Simulation summary

[DFT-PBEsol] Hf₂ZrSe₄ (P1): volume = 21.4 Å³ per atom
[TASK] BaAu2InSn (P4/nmm): DOS near E_F (about ±0.2 eV) = 0.420 states/eV per atom
[rev-vdW-DF2] Nb₂Pd (P4/nmm), tantalum at the niobium position (Ta_Nb) (next to 13 Nb and 1 Pd), substituted fraction x = 1/16: DOS near E_F (about ±0.4 eV) = 0.836 states/eV per atom
[DFT (r2SCAN)] Al₂S₃ (C2/m), (100)-oriented surface, slab thickness = 7.4 Å: specific surface energy = 0.19 J/m^2